DFT results

formula & symmetry & functional & result \\
\hline
K$_{4}$Mo$_{3}$O$_{7}$(O$_{2}$)$_{4}$·2H$_{2}$O & P$\bar{1}$ & r2SCAN & average Bader charge of K 0.90 e; average Bader charge of Mo 2.74 e; average Bader charge of O -0.84 e; average Bader charge of H 0.62 e \\
HgCa$_{2}$AsP & Cmc2$_{1}$ & r2SCAN & average Bader charge of Ca 1.44 e; average Bader charge of Hg -0.19 e; average Bader charge of As -1.39 e; average Bader charge of P -1.31 e \\
Au8Al2Sn & C2/m & r2SCAN & average Bader charge of Au -0.60 e; average Bader charge of Al 1.99 e; average Bader charge of Sn 0.78 e \\
Mg$_{3}$La$_{2}$ & P4/mmm & r2SCAN & average Bader charge of La 0.64 e; average Bader charge of Mg -0.43 e \\
Al$_{4}$PdIrBa$_{2}$ & Amm2 & r2SCAN & average Bader charge of Ba 1.18 e; average Bader charge of Ir -4.16 e; average Bader charge of Pd -2.88 e; average Bader charge of Al 1.17 e \\
Ga$_{2}$MnHf & P4/mmm & r2SCAN & average Bader charge of Hf 1.22 e; average Bader charge of Mn 0.12 e; average Bader charge of Ga -0.67 e \\
Y2Ni2Ir5 & R-3m & r2SCAN & average Bader charge of Y 1.82 e; average Bader charge of Ni 0.03 e; average Bader charge of Ir -0.74 e \\
VTl$_{4}$Cl$_{6}$ & P4/mnc & r2SCAN+U+rVV10 & average Bader charge of Tl 0.73 e; average Bader charge of V 1.44 e; average Bader charge of Cl -0.73 e \\
AgCu$_{5}$BaP$_{2}$ & P4/mmm & r2SCAN & average Bader charge of Ba 1.36 e; average Bader charge of Cu 0.15 e; average Bader charge of Ag -0.22 e; average Bader charge of P -0.95 e \\
In$_{6}$MgBa & P4/mmm & r2SCAN & average Bader charge of Ba 1.26 e; average Bader charge of Mg 1.40 e; average Bader charge of In -0.44 e \\
SnNb4Se8 & C2/m & r2SCAN+rVV10 & average Bader charge of Sn 0.94 e; average Bader charge of Nb 1.43 e; average Bader charge of Se -0.83 e \\
RhYGe$_{3}$ & I4mm & r2SCAN & average Bader charge of Y 1.76 e; average Bader charge of Rh -1.03 e; average Bader charge of Ge -0.24 e \\
C$_{8}$H$_{9}$F$_{8}$N$_{4}$NiSb & P4/nmm & r2SCAN+rVV10 & average Bader charge of Ni 1.34 e; average Bader charge of Sb 3.39 e; average Bader charge of C 0.57 e; average Bader charge of N -1.30 e; average Bader charge of H 0.21 e; average Bader charge of F -0.74 e \\
InPt$_{6}$Mo & P4/mmm & r2SCAN & average Bader charge of Mo 1.30 e; average Bader charge of Pt -0.40 e; average Bader charge of In 1.08 e \\
Au$_{8}$MnMg$_{2}$ & C2/m & r2SCAN & average Bader charge of Mg 1.64 e; average Bader charge of Mn 1.08 e; average Bader charge of Au -0.54 e \\
PtNdGe$_{2}$ & Immm & r2SCAN & average Bader charge of Nd 1.59 e; average Bader charge of Pt -1.27 e; average Bader charge of Ge -0.16 e \\